Simulation summary

According to PET-OMat-S (machine-learned potential), sodium barium phosphide (NaBa<sub>3</sub>P) (space group P6<sub>3</sub>/mmc) has a formation enthalpy of -0.47 eV per atom.

At the MVS level, the (11-20) surface of Ir3Zn (space group P-6m2) (5.4 Å film) shows a work function Φ of 4.52 eV.

According to r²SCAN, a neutral Cu antisite on the Pd site (Cu<sub>Pd</sub>) (next to 3 Cu, 5 In and 3 Ni) in intermetallic PdNiCuIn<sub>2</sub> (space group P3m1) (30-atom cell) has a N(E) within ~0.4 eV of E<sub>F</sub> of 0.467 states/eV per atom.

According to GGA-PBEsol, a (001)-oriented intermetallic TiNb<sub>10</sub> surface (space group C2/m) (6.2 Å film) has a surface energy γ of 2.63 J/m².

At the HSE06 level, a (001)-oriented intermetallic CoPt surface (space group P4/nmm) (14.4 Å film) (remark: doubtful: the cells may be in different spin or electronic states, so their differences needn't come from the stated change) shows a magnetic moment per atom of 1.21 μ_B/atom.

At the r²SCAN+rVV10 level, a (110)-oriented intermetallic Ti<sub>2</sub>CoPd surface (space group P4/mmm) (9.9 Å film) (remark: doubtful) shows a N(E) within ~0.2 eV of E<sub>F</sub> of 0.884 states/eV per atom, an electron spin polarization in an energy window around E<sub>F</sub> of -3.59 % and a highest spin magnetic moment among all atomic sites of 1.399 μ_B.

At the r²SCAN level, a neutral Ru vacancy defect (Vac<sub>Ru</sub>) in intermetallic NbRu<sub>2</sub>Fe (space group Fm-3m) (32-atom cell, from the pure elements) shows an E<sub>f</sub> of 2.12 eV.

At the HSE06 level, the (001) surface of InBr2 (space group Pnna) (5.2 Å film) shows a mean nearest-neighbour (NN) spacing of 2.635 Å, a film thickness t from the outermost nuclear positions of 3.918 Å and a shortest interatomic distance of 2.522 Å.

According to GGA-PBEsol, a (110) film of molybdenum phosphide (MoP) (about 8 Å thick, with As for the outermost P) has a N(E) within ~0.2 eV of E<sub>F</sub> of 0.825 states/eV per atom.

According to GGA-PBEsol, the (10-10) surface of V6Au (space group R-3) (9.7 Å film) has a N(E) within ~0.2 eV of E<sub>F</sub> of 1.179 states/eV per atom.

At the HSE06 level, a (100)-oriented ordered In<sub>0.2</sub>Al<sub>0.8</sub>P<sub>0.2</sub>Sb<sub>0.8</sub> surface (space group I-4) (14.4 Å film) shows an EA of 4.32 eV.

According to optB88-vdW, Mn substituting for Cu in Mg4La2PtCu (space group Amm2) (1 in 4) has a N(E) within ~0.4 eV of E<sub>F</sub> of 0.634 states/eV per atom.

According to rev-vdW-DF2, a (100)-oriented intermetallic MoPt<sub>2</sub> surface (space group Immm) (6.9 Å film) (remark: doubtful: it includes the strain energy of another functional's geometry) has a surface energy γ of 2.83 J/m².

According to r²SCAN, a (100)-oriented intermetallic LaZnAl surface (space group Imm2) (6.9 Å film) has a work function Φ of 3.33 eV.

At the GGA-PBEsol level, a (010) film of intermetallic Sc<sub>5</sub>HfZn<sub>6</sub> (about 14 Å thick ({110} on the underlying cubic axes)) shows a work function Φ of 3.87 eV.

At the r²SCAN level, Pt-site Sn (Sn<sub>Pt</sub>) (site 3 of 3) in intermetallic Pt<sub>3</sub>Al (space group P4/mbm) (1 in 24) shows a N(E) within ~0.4 eV of E<sub>F</sub> of 0.399 states/eV per atom.

At the DD-r²SCANH level, O1-NiO<sub>2</sub> shows a calculated widest DOS gap near the Fermi level E<sub>F</sub> of 2.257 eV and a calculated occupied-unoccupied gap of 2.257 eV.

According to OFR2, a neutral Se antisite on the Sn site (Se<sub>Sn</sub>) (site 1 of 4) in ZrSn<sub>4</sub>S<sub>7</sub>Se<sub>3</sub> (space group P3m1) (45-atom cell, from the pure elements) (remark: doubtful: it includes the strain energy of another functional's geometry) has an E<sub>f</sub> of 2.32 eV.

According to r²SCAN, a (111)-oriented intermetallic RuIr<sub>3</sub> surface (space group Pm-3m) (11.0 Å film) has a mean nearest-neighbour (NN) spacing of 2.655 Å, a film thickness t from the outermost nuclear positions of 8.729 Å and a shortest interatomic distance of 2.621 Å.

At the r²SCAN+SOC level, a neutral Sn antisite on the Cu site (Sn<sub>Cu</sub>) (site 1 of 4) in intermetallic PdAu<sub>2</sub>Cu<sub>4</sub>Sn<sub>5</sub> (space group P3m1) (36-atom cell) shows a N(E) within ~0.4 eV of E<sub>F</sub> of 0.387 states/eV per atom.

According to r²SCAN, O-site Cl (Cl<sub>O</sub>) (site 1 of 2) in sodium calcium tantalum oxide (Na<sub>3</sub>Ca<sub>2</sub>TaO<sub>6</sub>) (space group Fddd) (1 in 12) (remark: doubtful: differences from other cells or methods may come from unequal k-meshes, smearings or other settings) has a highest spin magnetic moment among all atomic sites of 0.423 μ_B.

According to r²SCAN, Al substituting for W in WP2 (space group Cmc21) (25% Al) has a N(E) within ~0.4 eV of E<sub>F</sub> of 0.273 states/eV per atom.

According to HISS, the (11-20) facet of lithium strontium arsenide (Li<sub>4</sub>SrAs<sub>2</sub>) (space group R-3m) (8.7 Å film) has an EA of 2.31 eV.

According to r²SCAN+D3(BJ)-ATM, HfTa3C4 (space group Cmmm) has a N(E) within ~0.4 eV of E<sub>F</sub> of 0.279 states/eV per atom.